Calculated properties

Pd₃Cu₂O₈ [C2/m, monoclinic] by r²SCAN+U => convex hull distance ΔE_hull 34 meV/atom, ρ 6.62 g/cm3
MnKRbI₄ [P2₁/m, monoclinic] by r²SCAN+U+rVV10 => convex hull distance ΔE_hull 7 meV/atom, ρ 3.83 g/cm3, DFT+SOC formation energy -1.316 eV atom⁻¹
CaCo4Ge6 [I-42m] by DFT-r2SCAN => average QTAIM atomic volume of Ca 12.3 Å3, average QTAIM atomic volume of Co 12.4 Å3, average QTAIM atomic volume of Ge 17.2 Å3
C₁₄H₁₄BrF₃O₂ [P1̄, triclinic] by r²SCAN+rVV10 => energy offset between the first and second valence bands 0.08 eV